CoAl (R-3m) / PBE (remark: doubtful: it includes the strain energy of another functional's geometry) / ΔE (vs. Cm phase): 124.0 meV per atom
ordered Si₀.₅Sn₀.₅ (Fm3̄m, No. 225) / PBEsol (remark: doubtful: it includes the strain energy of another functional's geometry) / ΔE (vs. Cm phase): 12.64 meV per atom
3C-SiC (F-43m) / GFN1-xTB (tight binding) / ΔE (vs. Cm phase): -683.9 meV per atom
ordered Sn₀.₅Ge₀.₅ (P6₃mc, No. 186) / SCAN (remark: doubtful: it includes the strain energy of another functional's geometry) / ΔE (vs. Cm phase): -26.43 meV per atom
kawazulite (Bi₂SeTe₂) / GFN1-xTB (tight binding) / ΔE (vs. Cm phase): -10.83 meV per atom
2H-GeC / r2SCAN / ΔE (vs. Cm phase): -400.6 meV per atom
ordered Si₀.₅Ge₀.₅ (Pmma, No. 51) / PBE / ΔE (vs. Cm phase): -0.20 meV per atom
ilmenite-type SnZnO₃ (R3̄, No. 148) / PBEsol (remark: doubtful: it includes the strain energy of another functional's geometry) / ΔE (vs. Cm phase): -155.2 meV per atom
ilmenite CdSnO3 (R-3) / r2SCAN / ΔE (vs. Cm phase): -129.5 meV per atom
B-Ta₂O₅ (C2/c, No. 15) / MACE-MPA-0 (machine-learned potential) / ΔE (vs. Cm phase): -54.85 meV per atom
InAlN2 (Pna21) / PET-OMat-S (machine-learned potential) / ΔE (vs. Cm phase): -80.94 meV per atom
ordered CdSe₀.₂₅Te₀.₇₅ (Pmm2, No. 25) / PBE / ΔE (vs. Cm phase): -5.73 meV per atom
ZnS (P6₃/mmc, No. 194) / r2SCAN / ΔE (vs. Cm phase): 338.8 meV per atom
ordered Mg₀.₅Zn₀.₅O (R3̄m, No. 166) / LDA / ΔE (vs. Cm phase): -8.25 meV per atom
ordered InP₀.₅As₀.₅ (P4̄m2, No. 115) / PBE / ΔE (vs. Cm phase): 1.62 meV per atom
ordered In₀.₅Al₀.₅Sb (R3m, No. 160) / PET-MAD-S 1.6 (machine-learned potential) / ΔE (vs. Cm phase): -232.8 meV per atom
B2 ZrCu / SCAN (remark: doubtful: it includes the strain energy of another functional's geometry) / ΔE (vs. Cm phase): 45.25 meV per atom